Calculated properties

## HgZn4Te5 (I-4, #82)
GGA-PBEsol results
volume: 29.1 Å³ per atom